Q: What does harmonic transition-state theory on optB88-vdW//rev-vdW-DF2 give for the surface reaction CH3CHC(C)O(ads) + O(ads) → CH2CHC(C)O(ads) + OH(ads) on Ru(10-15) (remark: the same calculation in rev-vdW-DF2 missed its lab check on barriers)?
A: The log10 of the forward rate constant in s⁻¹ (200 °C, per site at unit coverages) is -4.7, the log10 of the forward rate constant in s⁻¹ (300 °C, per site at unit coverages) is -1.7, the log10 of the forward rate constant in s⁻¹ (400 °C, per site at unit coverages) is 0.4 and the log10 of the backward rate constant in s⁻¹ (300 °C, per site at unit coverages) is -0.4.